{"compound": "zinc diffusion along the coincidence-site-lattice interface between rhodium (111) and titanium-terminated TiN(111)", "system": "matched at 16:13 surface cells, rotated by 13.9°, TiN strained by -0.4% and -0.4%", "method": "PBEsol", "remark": "the same calculation in r2SCAN missed its lab check; an idealized interface; metastable, as the host can rebuild around the defect", "migration energy of the Zn–vacancy pair on Rh sites along [1̄01] [eV]": 1.95, "migration energy of the Zn–vacancy pair on Rh sites along [12̄1] [eV]": 1.95}